| formula | space group | case | method | result |
|---|---|---|---|---|
| tetragonal Li₈Mg₄Hg₃ZnP₈ | P4̄m2, tetragonal | - | r²SCAN | total magnetic moment per atom 0.00 μ_B/atom |
| rock-salt manganous sulfide | - | - | Meep, on r²SCAN with the gap of HSE06 | ER of the wire-grid polarizer (WGP) at 193 nm 34.1 dB; wire-grid transmission for the passed polarisation at 193 nm 26 % |
| triclinic Na₂ZnPbSn₄ | P1, triclinic | temperature: 600, bands: hse06, carriers: holes, doping: 19 | phonons at Γ and the response to a field (r²SCAN) | relative permittivity ε_r (static, AMSET input) 31.4; effective polar optical phonon energy 12 meV |
| orthorhombic K₂GaVO₄ | Pbca, orthorhombic | - | r²SCAN+U | volumetric mass density 3.51 g/cm³; signed distance to the hull of all other phases (positive above) 74 meV per atom |